Calculated properties

SnHfPb₂O₆ [#146]; DD-PBE0; calculated max. energy gap near EF 4.333 eV; calculated E_LUMO − E_HOMO 4.333 eV
SnAu₂Ba [#166]; GGA-PBEsol; second-order elastic constant C13 36.98 GPa; second-order elastic constant C33 62.23 GPa; second-order elastic constant C44 17.68 GPa; νH 0.338; isotropic aggregate VP 2.764 km s⁻¹; aggregate shear-wave velocity VS 1.367 km s⁻¹
InTi₃N [#221], Si at the Ti position, 1 in 24; PBEsol+SOC (remark: doubtful: the moment doesn't fit the electron count, so bands are partly filled on this k-mesh); net magnetic moment of the simulation cell (spin only) 3.117 μB; maximum atom-resolved spin moment 0.163 μB; max. abs. orbital moment on a single atom 0.007 μB
monoclinic Pt₃Si, Mn at the Si position, 1 in 8; HSE; density of electronic states g(E) within roughly 0.4 eV on either side of the Fermi level 0.299 states/eV per atom; spin polarization near the Fermi level -0.28 %; net magnetic moment of the simulation cell (spin only) 5.032 μB; maximum atom-resolved spin moment 4.339 μB